We ran r²SCAN on LaZn2Ga (space group Amm2) and found that its volume is 20.4 Å³ per atom.